Computed values

Formula, Case, Functional, Result
aqueous-phase [WO2(C2HO4)(C2O4)(H2O)]−, "distorted octahedral, singlet, ligand bound by 3 carboxyl O, protonated at carboxyl O; ligand, in any protonation state: oxalate", ωB97M-V/SMD//B3LYP-D4 with no outer waters, IAO-derived charge on the tungsten atom 2.06 e; IAO charge on the C2HO4 ligand -0.55 e; IAO charge on the C2O4 ligand -1.28 e; mean intrinsic atomic orbital (IAO) charge per oxo group -0.67 e; total IAO partial charge of the H₂O ligand 0.10 e; highest IAO charge on any H atom 0.439 e
aqueous-phase [WF5(OH)]−, spin-1/2 octahedral complex, ωB97M-V/SMD//B3LYP-D4 with no outer waters, IAO-derived charge on the tungsten atom 2.22 e; IAO atomic charge averaged over the F ligands -0.56 e; partial charge on the hydroxide ligand from intrinsic atomic orbital analysis -0.41 e; highest IAO charge on any H atom 0.406 e; spin population on W 0.87